Relaxed structures from a DFT study of C on Si's site near the interface of SiO2 on the polar faces of 4H-SiC (model 3)

They can include metastable forms and reference structures, such as a clean host or a free molecule. Learned potentials proposed many of the starting structures, and made any amorphous part.

A periodic cell (C92H8O62Si118), relaxed in r2SCAN:
280
Lattice="11.0972 0 0 -0.4268 11.089 0 -0.2774 0.1456 26.3739" pbc="T T T"
O 1.346 2.71 0.329
C 2.192 1.62 0.592
C 4.019 4.418 0.599
C 3.256 7.492 0.585
C 8.086 0.799 0.679
C 5.126 1.471 0.715
C 7.06 3.781 0.682
C 1.067 5.341 0.748
C 5.5 9.644 0.671
C 9.971 3.093 0.77
C 9.241 6.008 0.802
C 6.266 6.704 0.752
C 0.301 8.224 0.812
C 8.516 9.019 0.846
C 0.205 0.13 0.881
C 2.354 10.417 0.977
Si 3.752 2.599 1.215
Si 9.817 1.31 1.306
Si 6.783 2.023 1.323
Si 0.522 3.682 1.319
Si 8.734 4.301 1.345
Si 5.77 4.968 1.302
Si 2.811 5.731 1.257
Si 7.985 7.235 1.348
Si 4.989 7.944 1.296
Si 4.192 10.874 1.322
Si -0.174 6.536 1.384
Si 2.002 8.64 1.41
Si 10.235 9.504 1.438
Si 7.171 10.208 1.369
C 1.67 0.448 1.564
C 1.638 0.531 3.138
C 3.72 2.739 3.136
C 9.721 1.29 3.205
C 6.732 2.025 3.206
C 0.725 3.513 3.175
C 8.816 4.26 3.23
C 5.827 4.982 3.19
C 2.861 5.729 3.166
C 7.991 7.229 3.233
C 4.996 7.94 3.194
C 7.161 10.17 3.24
C 4.186 10.876 3.214
C -0.129 6.476 3.26
C 2.031 8.643 3.278
C 10.168 9.436 3.298
Si 3.324 1.029 3.82
Si 0.337 1.773 3.807
Si 8.434 2.523 3.843
Si 5.425 3.25 3.807
Si 2.45 3.991 3.782
Si 7.543 5.491 3.845
Si 4.56 6.216 3.825
Si 6.706 8.442 3.849
Si 6.303 0.302 3.856
Si 10.536 4.749 3.855
Si 1.588 6.936 3.877
Si 9.703 7.71 3.888
Si 3.735 9.161 3.864
Si 0.773 9.91 3.888
Si 8.873 10.663 3.872
C 6.296 0.297 5.744
C 3.307 1.034 5.723
C 0.337 1.773 5.716
C 8.433 2.515 5.736
C 5.433 3.252 5.709
C 2.454 3.996 5.697
C 10.562 4.736 5.744
C 7.561 5.481 5.737
C 4.573 6.216 5.723
C 6.71 8.432 5.743
C 1.597 6.946 5.764
C 9.707 7.698 5.773
C 3.733 9.168 5.754
C 0.76 9.917 5.777
C 8.859 10.65 5.76
Si 6.718 2.023 6.347
Si 3.728 2.764 6.339
Si 5.851 4.982 6.346
Si 1.608 0.552 6.383
Si 9.721 1.286 6.357
Si 0.755 3.502 6.351
Si 8.853 4.246 6.354
Si 2.875 5.714 6.364
Si -0.107 6.463 6.387
Si 7.995 7.205 6.371
Si 5.005 7.934 6.37
Si 2.03 8.673 6.393
Si 10.141 9.422 6.395
Si 7.149 10.151 6.371
Si 4.159 10.894 6.365
C 9.72 1.281 8.24
C 6.717 2.019 8.228
C 3.727 2.766 8.23
C 0.757 3.506 8.25
C 8.866 4.249 8.235
C 5.855 4.982 8.232
C 1.601 0.552 8.281
C 2.876 5.717 8.256
C -0.098 6.471 8.276
C 8.006 7.202 8.253
C 5.003 7.931 8.258
C 2.026 8.674 8.286
C 10.144 9.42 8.29
C 7.153 10.14 8.256
C 4.155 10.892 8.251
Si 7.151 3.752 8.834
Si 10.988 0.057 8.92
Si 8.009 0.783 8.853
Si 4.998 1.534 8.862
Si 2.035 2.279 8.905
Si 10.144 3.002 8.864
Si 4.146 4.482 8.878
Si 1.174 5.232 8.902
Si 9.293 5.978 8.881
Si 6.301 6.71 8.868
Si 3.298 7.435 8.914
Si 0.324 8.194 8.939
Si 8.441 8.915 8.916
Si 5.439 9.657 8.879
Si 2.452 10.4 8.907
C 8.002 0.769 10.728
C 4.99 1.532 10.749
C 10.146 2.991 10.747
C 7.158 3.753 10.697
C 6.312 6.712 10.746
C 10.98 0.063 10.834
C 2.041 2.285 10.817
C 4.141 4.485 10.774
C 1.171 5.237 10.806
C 9.313 5.981 10.767
C 3.293 7.43 10.827
C 8.452 8.904 10.831
C 5.438 9.648 10.766
C 2.451 10.403 10.805
C 0.332 8.207 10.862
Si 6.719 2.019 11.28
Si 8.877 4.244 11.31
Si 5.87 4.982 11.306
Si 1.603 0.557 11.434
Si 9.665 1.291 11.422
Si 0.736 3.512 11.408
Si 8.02 7.157 11.436
Si 5.018 7.916 11.39
Si 7.151 10.137 11.385
Si 4.167 10.889 11.389
Si 3.756 2.776 11.462
Si 2.868 5.698 11.471
Si -0.089 6.476 11.462
Si 2.045 8.694 11.49
Si 10.146 9.436 11.513
C 6.714 1.997 13.091
C 8.905 4.254 13.134
C 5.855 4.986 13.123
C 1.605 0.589 13.32
C 0.708 3.518 13.291
C 5.026 7.881 13.266
C 7.138 10.111 13.262
C 4.189 10.883 13.274
C 9.612 1.3 13.351
C 3.79 2.781 13.444
C 2.865 5.676 13.435
C -0.062 6.487 13.385
C 8.026 7.111 13.365
C 2.079 8.721 13.429
C 10.153 9.461 13.479
Si 6.322 0.335 13.775
Si 0.238 1.795 13.842
Si 6.738 8.353 13.845
Si 3.36 1.025 13.915
Si 8.282 2.653 13.859
Si 5.646 3.3 13.889
Si 10.513 4.76 13.889
Si 7.535 5.265 13.882
Si 4.633 6.137 13.868
Si 2.387 3.914 14.041
Si 1.652 6.994 14.039
Si 9.715 7.684 14.018
Si 3.853 9.161 13.965
Si 8.776 10.662 14
Si 0.807 9.993 14.068
C 7.163 3.727 15.11
O 6.447 0.558 15.393
O 3.425 0.85 15.539
O 0.093 1.862 15.456
O 10.216 4.827 15.523
O 4.861 5.927 15.48
H 9.701 7.651 15.501
O 6.702 8.253 15.472
O 4.222 9.142 15.6
O 8.455 10.678 15.636
O 2.05 3.634 15.677
O 1.788 7.186 15.678
O 1.021 10.242 15.716
H 7.169 3.719 16.195
Si 1.016 2.642 16.523
Si 5.545 8.741 16.497
Si 7.107 11.1 16.459
Si 2.408 0.166 16.594
Si 10.523 4.879 17.109
Si 4.728 6.03 17.08
Si 1.884 6.742 17.233
O 1.708 1.441 17.341
O 6.293 9.948 17.284
O 7.913 1.187 17.483
O 0.006 3.422 17.519
O 3.192 5.847 17.497
O 0.605 5.863 17.51
O 5.212 7.524 17.509
O 5.546 4.856 17.814
O 2.747 10.533 17.806
O 9.337 5.487 18.036
O 1.858 7.844 18.418
Si 7.628 1.636 18.988
O 7.086 3.16 19.042
Si 5.775 4.093 19.222
Si 9.64 6.283 19.445
O 10.531 7.654 19.408
Si 2.606 10.529 19.419
O 4.514 3.167 19.645
O 6.541 0.664 19.716
Si 0.932 8.222 19.709
O 9.022 1.521 19.812
O 1.176 9.834 19.822
O 3.844 9.601 19.917
O 8.191 6.714 19.991
O 3.111 0.93 20.065
O 6.03 5.213 20.359
O 10.408 5.206 20.396
O 5.892 7.876 20.478
Si 3.885 2.172 20.77
Si 6.796 6.573 20.779
Si 4.783 8.914 21.036
O 1.368 7.632 21.167
Si 6.3 0.574 21.33
Si 9.081 1.656 21.419
O 5.063 1.545 21.699
O 2.93 3.035 21.741
O 9.342 3.194 21.785
Si 10.318 4.473 21.832
O 5.57 10.136 21.777
O 7.652 1.144 22.02
O 3.836 8.072 22.028
O 10.236 0.754 22.092
O 2.741 5.674 22.116
Si 2.467 7.264 22.299
O 0.66 4.07 22.422
O 7.138 6.456 22.36
Si 2.259 4.213 22.614
O 9.616 5.491 22.851
O 9.045 9.708 23.375
Si 8.243 6.039 23.454
Si 9.689 11.194 23.564
O 2.033 7.627 23.855
O 2.646 4.111 24.201
O 0.484 0.276 24.252
O 8.746 7.321 24.283
Si 8.216 8.811 24.445
O 9.093 0.879 24.529
O 7.631 5.036 24.537
O 6.6 8.721 24.521
O 5.21 4.041 24.623
O 7.223 2.489 24.669
O 4.067 9.04 24.656
O 5.983 11.156 24.69
O 4.024 6.337 24.768
Si 3.187 7.718 25.05
Si 3.848 4.752 25.112
Si 7.633 1.037 25.206
Si 6.71 3.899 25.205
Si 5.449 9.692 25.187
Si 1.069 0.446 25.759
O 8.659 9.467 25.846
O 1.814 10.397 25.904
H 4.83 1.583 25.992
H 9.758 3.259 26.048
H 0.727 5.459 26.025
H 6.022 6.852 26.031
H 9.005 6.154 26.087
H 0.037 8.375 26.091

A periodic cell (C92H8O62Si118, charge +1, net moment 1 μB), relaxed in r2SCAN:
280
Lattice="11.0972 0 0 -0.4268 11.089 0 -0.2774 0.1456 26.3739" pbc="T T T"
C 4.081 4.48 0.605
C 3.247 7.529 0.583
C 8.04 0.792 0.671
C 5.023 1.536 0.706
C 10.129 3.003 0.733
C 7.125 3.77 0.67
C 1.156 5.179 0.736
C 6.29 6.717 0.748
C 5.459 9.671 0.678
C 9.288 5.968 0.778
C 0.318 8.168 0.788
C 8.508 9.008 0.812
C 0.16 0.086 0.885
C 1.925 1.966 0.87
C 2.283 10.553 0.944
Si 9.776 1.264 1.308
Si 6.74 2.037 1.31
Si 3.707 2.733 1.284
Si 8.836 4.248 1.317
Si 5.832 4.982 1.301
Si 2.85 5.753 1.266
Si 8.017 7.212 1.331
Si 4.993 7.956 1.296
Si 4.151 10.921 1.323
Si 0.703 3.475 1.377
Si -0.116 6.44 1.361
Si 1.989 8.685 1.393
Si 10.228 9.447 1.436
Si 7.15 10.197 1.364
C 1.579 0.533 1.594
C 1.604 0.544 3.151
C 9.715 1.277 3.204
C 6.722 2.026 3.196
C 3.722 2.769 3.175
C 0.742 3.498 3.234
C 8.847 4.238 3.207
C 5.849 4.983 3.187
C 2.875 5.738 3.172
C -0.104 6.455 3.24
C 8.008 7.218 3.217
C 5 7.945 3.19
C 7.154 10.165 3.233
C 4.168 10.895 3.208
C 2.031 8.669 3.256
C 10.164 9.418 3.289
Si 3.309 1.043 3.83
Si 8.43 2.514 3.841
Si 5.436 3.26 3.825
Si 2.456 4.01 3.833
Si 7.566 5.479 3.833
Si 4.576 6.221 3.829
Si 6.714 8.434 3.845
Si 6.296 0.304 3.853
Si 0.317 1.771 3.856
Si 10.549 4.739 3.864
Si 1.599 6.945 3.871
Si 9.715 7.691 3.88
Si 3.738 9.171 3.86
Si 0.762 9.912 3.891
Si 8.864 10.649 3.873
C 6.294 0.296 5.738
C 3.3 1.04 5.726
C 0.329 1.772 5.742
C 8.432 2.513 5.731
C 5.437 3.255 5.716
C 2.457 4.006 5.725
C 10.566 4.737 5.748
C 7.572 5.476 5.726
C 4.58 6.217 5.722
C 6.715 8.427 5.735
C 3.735 9.172 5.747
C 1.603 6.954 5.756
C 9.714 7.692 5.763
C 0.759 9.921 5.773
C 8.859 10.646 5.756
Si 5.859 4.984 6.35
Si 1.605 0.552 6.397
Si 9.714 1.281 6.37
Si 6.719 2.021 6.353
Si 3.731 2.768 6.354
Si 0.755 3.506 6.372
Si 8.857 4.243 6.359
Si 2.883 5.724 6.375
Si -0.1 6.464 6.39
Si 8.002 7.2 6.369
Si 5.009 7.936 6.371
Si 2.034 8.678 6.395
Si 10.142 9.419 6.398
Si 7.148 10.148 6.372
Si 4.158 10.897 6.367
C 9.716 1.28 8.245
C 6.717 2.019 8.229
C 3.727 2.768 8.236
C 8.867 4.248 8.235
C 5.858 4.986 8.231
C 8.008 7.202 8.248
C 4.154 10.895 8.25
C 1.6 0.553 8.286
C 0.756 3.508 8.26
C 2.877 5.724 8.26
C -0.095 6.473 8.275
C 5.004 7.934 8.254
C 2.027 8.678 8.284
C 10.144 9.42 8.288
C 7.152 10.14 8.253
Si 7.151 3.753 8.838
Si 10.986 0.056 8.928
Si 8.007 0.782 8.861
Si 4.999 1.535 8.87
Si 2.036 2.28 8.916
Si 10.143 3.002 8.874
Si 4.148 4.486 8.884
Si 1.176 5.236 8.911
Si 9.294 5.979 8.884
Si 6.303 6.713 8.871
Si 3.3 7.44 8.92
Si 0.326 8.196 8.944
Si 8.441 8.915 8.918
Si 5.438 9.659 8.882
Si 2.453 10.402 8.914
C 7.999 0.77 10.73
C 7.156 3.755 10.697
C 6.312 6.716 10.746
C 10.978 0.065 10.836
C 4.989 1.535 10.751
C 2.039 2.288 10.822
C 10.143 2.992 10.751
C 4.14 4.489 10.776
C 1.17 5.24 10.808
C 9.312 5.984 10.766
C 3.292 7.434 10.827
C 8.451 8.906 10.83
C 5.436 9.651 10.765
C 2.45 10.407 10.806
C 0.331 8.21 10.862
Si 6.716 2.022 11.286
Si 8.874 4.247 11.315
Si 5.868 4.986 11.311
Si 1.601 0.56 11.441
Si 9.662 1.293 11.43
Si 0.734 3.516 11.415
Si 8.018 7.16 11.441
Si 5.016 7.921 11.394
Si 7.149 10.139 11.39
Si 4.165 10.893 11.394
Si 3.755 2.78 11.47
Si 2.866 5.703 11.477
Si -0.092 6.479 11.467
Si 2.044 8.699 11.495
Si 10.144 9.439 11.519
C 6.712 2.001 13.094
C 8.902 4.258 13.135
C 5.852 4.99 13.125
C 1.602 0.593 13.323
C 0.705 3.522 13.293
C 5.023 7.885 13.266
C 7.136 10.114 13.263
C 4.187 10.887 13.276
C 9.609 1.302 13.353
C 3.788 2.786 13.447
C 2.862 5.68 13.435
C -0.066 6.491 13.385
C 8.024 7.114 13.366
C 2.077 8.726 13.429
C 10.151 9.465 13.48
Si 6.319 0.338 13.778
Si 0.235 1.799 13.847
Si 3.357 1.029 13.921
Si 8.279 2.658 13.865
Si 5.643 3.304 13.894
Si 10.509 4.764 13.893
Si 7.532 5.27 13.887
Si 4.629 6.143 13.87
Si 6.735 8.357 13.85
Si 2.384 3.919 14.046
Si 1.648 7 14.04
Si 9.712 7.688 14.022
Si 3.85 9.166 13.969
Si 8.773 10.665 14.004
Si 0.804 9.998 14.074
C 7.159 3.733 15.113
O 6.445 0.561 15.394
O 3.421 0.852 15.543
O 0.087 1.87 15.459
O 10.204 4.831 15.521
O 4.851 5.939 15.48
H 9.698 7.655 15.504
O 6.697 8.256 15.475
O 4.219 9.149 15.6
O 8.452 10.68 15.637
O 2.045 3.641 15.678
O 1.777 7.197 15.675
O 1.015 10.248 15.718
H 7.164 3.727 16.198
Si 1.01 2.651 16.528
Si 5.541 8.748 16.502
Si 7.105 11.105 16.461
Si 2.401 0.172 16.6
Si 10.508 4.886 17.109
Si 4.709 6.042 17.08
Si 1.867 6.754 17.232
O 1.703 1.45 17.343
O 6.291 9.954 17.286
O 7.912 1.199 17.475
O 0 3.433 17.52
O 0.583 5.88 17.503
O 3.174 5.86 17.494
O 5.2 7.533 17.512
O 5.521 4.863 17.806
O 2.734 10.538 17.814
O 9.318 5.492 18.031
O 1.838 7.855 18.416
Si 7.613 1.661 18.973
O 7.053 3.175 19.025
Si 5.74 4.101 19.213
Si 9.627 6.278 19.445
O 10.514 7.653 19.42
Si 2.59 10.535 19.427
O 4.482 3.173 19.637
O 6.543 0.675 19.706
Si 0.915 8.225 19.709
O 9.009 1.591 19.799
O 1.163 9.835 19.834
O 3.837 9.616 19.925
O 8.182 6.693 20.015
O 3.081 0.938 20.074
O 5.995 5.217 20.355
O 10.415 5.185 20.368
O 5.879 7.875 20.507
Si 3.865 2.179 20.768
Si 6.776 6.563 20.787
Si 4.779 8.933 21.045
O 1.36 7.626 21.164
Si 6.291 0.593 21.316
Si 9.063 1.691 21.403
O 5.047 1.55 21.688
O 2.931 3.046 21.762
O 9.39 3.199 21.837
Si 10.346 4.497 21.825
O 5.579 10.154 21.775
O 10.167 0.698 22.045
O 7.628 1.201 22.008
O 2.784 5.697 22.108
O 3.819 8.12 22.055
Si 2.465 7.277 22.29
O 0.684 4.124 22.442
O 7.112 6.416 22.373
Si 2.285 4.245 22.618
O 9.646 5.562 22.803
O 8.745 9.666 23.268
Si 8.254 6.019 23.431
Si 9.512 11.08 23.467
O 2.007 7.609 23.856
O 2.681 4.174 24.212
O -0.13 11.02 24.189
O 8.672 7.3 24.314
Si 8.071 8.764 24.432
O 9.052 0.852 24.503
O 7.741 4.949 24.505
O 5.258 4.122 24.618
O 6.466 8.646 24.57
O 7.156 2.45 24.661
O 3.957 9.12 24.675
O 5.957 11.127 24.675
O 4.054 6.399 24.781
Si 3.159 7.741 25.038
Si 3.889 4.81 25.105
Si 7.596 1.011 25.19
Si 6.747 3.893 25.187
Si 5.371 9.699 25.194
Si 0.787 0.38 25.643
O 8.586 9.464 25.797
O 1.388 1.934 25.851
O 1.755 10.628 25.907
H 4.732 1.66 25.981
H 9.895 3.166 26.009
H 0.82 5.316 26.012
H 6.033 6.86 26.027
H 9.044 6.127 26.063
H 0.036 8.338 26.064

A periodic cell (C92H8O62Si118, charge +1, net moment 1 μB), relaxed in r2SCAN:
280
Lattice="11.0972 0 0 -0.4268 11.089 0 -0.2774 0.1456 26.3739" pbc="T T T"
O 1.274 2.795 0.079
C 2.251 1.904 0.202
C 4.042 4.469 0.588
C 3.26 7.515 0.577
C 8.079 0.802 0.682
C 5.09 1.476 0.706
C 7.06 3.782 0.679
C 1.08 5.366 0.732
C 6.272 6.719 0.749
C 5.481 9.661 0.676
C 9.976 3.083 0.759
C 9.244 6.006 0.799
C 0.301 8.232 0.806
C 8.506 9.024 0.842
C 0.248 0.145 0.911
C 2.303 10.468 1.03
Si 3.761 2.669 1.176
Si 9.8 1.313 1.332
Si 6.767 2.027 1.323
Si 0.525 3.707 1.263
Si 8.733 4.298 1.347
Si 5.783 4.988 1.3
Si 2.823 5.754 1.257
Si 7.986 7.235 1.349
Si 4.993 7.955 1.299
Si -0.176 6.539 1.385
Si 1.998 8.617 1.421
Si 10.215 9.482 1.446
Si 7.16 10.213 1.373
Si 4.187 10.884 1.354
C 1.585 0.189 1.694
C 1.625 0.487 3.147
C 3.702 2.725 3.106
C 0.741 3.486 3.121
C 9.71 1.28 3.212
C 6.724 2.018 3.202
C 8.815 4.252 3.224
C 5.826 4.977 3.186
C 2.863 5.724 3.159
C 7.989 7.222 3.231
C 4.996 7.935 3.194
C 7.159 10.163 3.241
C 4.188 10.868 3.225
C -0.127 6.468 3.254
C 2.032 8.635 3.28
C 10.166 9.426 3.299
Si 3.331 1.013 3.821
Si 0.32 1.761 3.806
Si 8.423 2.519 3.85
Si 5.419 3.244 3.803
Si 2.449 3.984 3.773
Si 10.537 4.735 3.841
Si 7.542 5.483 3.849
Si 4.562 6.21 3.83
Si 6.307 0.297 3.868
Si 1.59 6.92 3.884
Si 9.696 7.694 3.896
Si 6.705 8.434 3.856
Si 3.741 9.149 3.878
Si 0.76 9.854 3.931
Si 8.864 10.651 3.884
C 6.294 0.289 5.746
C 3.302 1.027 5.714
C 0.336 1.764 5.706
C 8.429 2.507 5.733
C 5.427 3.244 5.7
C 2.451 3.987 5.684
C 10.566 4.722 5.728
C 7.56 5.472 5.735
C 4.572 6.209 5.721
C 6.708 8.423 5.743
C 1.597 6.937 5.763
C 9.705 7.687 5.773
C 3.731 9.159 5.758
C 0.757 9.902 5.793
C 8.857 10.64 5.762
Si 3.724 2.758 6.34
Si 5.849 4.973 6.348
Si 1.605 0.545 6.389
Si 9.717 1.278 6.362
Si 6.714 2.017 6.352
Si 0.756 3.494 6.352
Si 8.853 4.237 6.355
Si 2.876 5.704 6.367
Si -0.107 6.451 6.389
Si 7.992 7.194 6.378
Si 5.005 7.924 6.379
Si 2.034 8.658 6.409
Si 10.133 9.409 6.411
Si 7.146 10.141 6.381
Si 4.158 10.886 6.371
C 9.72 1.273 8.237
C 6.715 2.012 8.226
C 3.724 2.758 8.225
C 0.756 3.497 8.244
C 8.867 4.241 8.23
C 5.854 4.974 8.229
C 4.152 10.885 8.25
C 1.599 0.544 8.278
C 2.875 5.708 8.253
C -0.099 6.461 8.272
C 8.005 7.194 8.254
C 5.002 7.922 8.258
C 2.026 8.664 8.29
C 10.142 9.41 8.295
C 7.151 10.132 8.258
Si 7.151 3.745 8.836
Si 10.986 0.049 8.926
Si 8.007 0.776 8.857
Si 4.996 1.528 8.866
Si 2.034 2.271 8.908
Si 10.143 2.995 8.867
Si 4.145 4.474 8.881
Si 1.173 5.223 8.905
Si 9.292 5.97 8.885
Si 6.3 6.701 8.873
Si 3.299 7.425 8.921
Si 0.322 8.184 8.946
Si 8.438 8.906 8.925
Si 5.437 9.649 8.885
Si 2.451 10.393 8.913
C 8.001 0.762 10.727
C 4.989 1.526 10.748
C 10.145 2.984 10.745
C 7.158 3.746 10.695
C 6.312 6.705 10.747
C 2.04 2.278 10.815
C 4.141 4.477 10.773
C 1.171 5.229 10.804
C 9.313 5.974 10.766
C 3.292 7.422 10.827
C 8.451 8.896 10.833
C 5.437 9.641 10.766
C 2.45 10.397 10.805
C 10.553 11.145 10.834
C 0.331 8.199 10.862
Si 6.718 2.013 11.283
Si 8.877 4.237 11.313
Si 5.869 4.975 11.309
Si 1.602 0.55 11.439
Si 9.664 1.284 11.426
Si 0.735 3.505 11.412
Si 8.019 7.149 11.441
Si 5.017 7.909 11.395
Si 7.15 10.131 11.389
Si 4.167 10.883 11.393
Si 3.755 2.769 11.466
Si 2.868 5.69 11.475
Si -0.09 6.468 11.466
Si 2.045 8.687 11.494
Si 10.146 9.429 11.518
C 6.713 1.991 13.092
C 8.905 4.248 13.134
C 5.854 4.979 13.124
C 1.604 0.583 13.32
C 0.707 3.512 13.29
C 5.025 7.875 13.267
C 7.137 10.106 13.263
C 4.189 10.878 13.275
C 9.611 1.293 13.351
C 3.789 2.776 13.442
C 2.865 5.669 13.434
C -0.062 6.481 13.385
C 8.025 7.105 13.366
C 2.079 8.716 13.429
C 10.154 9.455 13.48
Si 6.322 0.329 13.779
Si 0.237 1.79 13.845
Si 6.738 8.347 13.849
Si 3.359 1.02 13.917
Si 8.282 2.647 13.862
Si 5.646 3.294 13.892
Si 10.513 4.754 13.892
Si 7.534 5.259 13.885
Si 4.633 6.131 13.87
Si 2.386 3.908 14.043
Si 1.652 6.989 14.04
Si 9.715 7.678 14.02
Si 3.853 9.156 13.969
Si 8.776 10.656 14.003
Si 0.808 9.988 14.072
C 7.162 3.721 15.111
O 6.452 0.556 15.395
O 3.426 0.849 15.539
O 0.09 1.86 15.458
O 10.215 4.825 15.524
O 4.86 5.923 15.481
H 9.701 7.646 15.503
O 6.702 8.248 15.474
O 4.223 9.139 15.601
O 8.457 10.672 15.637
O 2.049 3.63 15.676
O 1.79 7.181 15.677
O 1.025 10.238 15.717
H 7.168 3.713 16.196
Si 1.015 2.639 16.526
Si 5.545 8.738 16.5
Si 7.111 11.096 16.463
Si 2.41 0.165 16.596
Si 10.523 4.878 17.111
Si 4.727 6.027 17.082
Si 1.885 6.74 17.233
O 1.707 1.438 17.342
O 6.294 9.945 17.286
O 7.923 1.181 17.486
O 0.007 3.422 17.521
O 3.192 5.844 17.499
O 0.602 5.867 17.512
O 5.211 7.522 17.511
O 5.548 4.854 17.813
O 2.755 10.538 17.809
O 9.337 5.486 18.039
O 1.86 7.848 18.415
Si 7.638 1.639 18.988
O 7.091 3.161 19.042
Si 5.78 4.094 19.221
Si 9.641 6.292 19.442
O 10.532 7.663 19.404
Si 2.611 10.537 19.421
O 6.557 0.665 19.724
O 4.52 3.17 19.65
Si 0.932 8.23 19.7
O 9.03 1.534 19.818
O 1.181 9.841 19.822
O 3.85 9.611 19.923
O 8.195 6.724 19.994
O 3.115 0.935 20.076
O 6.036 5.215 20.359
O 10.41 5.22 20.403
O 5.891 7.877 20.491
Si 3.896 2.176 20.775
Si 6.8 6.575 20.776
Si 4.788 8.924 21.04
O 1.365 7.641 21.163
Si 6.311 0.578 21.334
Si 9.085 1.673 21.422
O 5.075 1.549 21.705
O 2.948 3.042 21.757
O 9.342 3.211 21.799
Si 10.325 4.486 21.834
O 5.58 10.141 21.788
O 7.665 1.145 22.032
O 3.834 8.094 22.04
O 10.247 0.781 22.107
O 2.75 5.689 22.115
Si 2.466 7.278 22.287
O 0.669 4.077 22.423
O 7.145 6.452 22.362
Si 2.267 4.227 22.605
O 9.637 5.503 22.869
Si 8.255 6.049 23.45
O 9.054 9.728 23.388
Si 9.691 11.216 23.568
O 2.032 7.635 23.855
O 2.654 4.147 24.203
O 0.481 0.313 24.283
O 8.742 7.336 24.287
Si 8.218 8.826 24.445
O 6.601 8.744 24.541
O 9.104 0.888 24.558
O 5.222 4.061 24.617
O 7.65 5.051 24.55
O 7.231 2.502 24.67
O 4.053 9.078 24.659
O 5.976 11.179 24.698
O 4.053 6.373 24.763
Si 3.192 7.738 25.03
Si 3.867 4.788 25.091
Si 7.634 1.05 25.204
Si 6.721 3.915 25.196
Si 5.441 9.715 25.185
Si 1.073 0.519 25.768
O 8.671 9.475 25.853
H 4.824 1.564 25.984
H 9.714 3.234 26.036
H 0.744 5.512 26.008
H 6.029 6.865 26.028
O 1.805 10.468 25.98
H 9.005 6.154 26.084
H 0.034 8.373 26.084
